Computed values

* kesterite-type Cu2ZnGeTe4, conduction electrons: HSE06 + spin-orbit coupling maximum power factor divided by relaxation time at room temperature with a Seebeck coefficient magnitude of at least 100 μV/K 4.1 ×10¹⁰ W/(m K² s), maximum power factor divided by relaxation time at 600 K with a Seebeck coefficient magnitude of at least 100 μV/K 12 ×10¹⁰ W/(m K² s), maximum power factor divided by relaxation time at 900 K with a Seebeck coefficient magnitude of at least 100 μV/K 25 ×10¹⁰ W/(m K² s)
* orthorhombic strontium pyrotantalate (Cmc21, no. 36), holes: r²SCAN + spin-orbit coupling largest ratio of power factor to scattering time at room temperature 13 ×10¹⁰ W/(m K² s), largest ratio of power factor to scattering time at 600 K 27 ×10¹⁰ W/(m K² s), largest ratio of power factor to scattering time at 900 K 36 ×10¹⁰ W/(m K² s)